DFT results

Crystal, Case, Method, ΔV/V [%]
MoSi2-type Cr2Al, under 2 GPa, DFT-r2SCAN, -0.978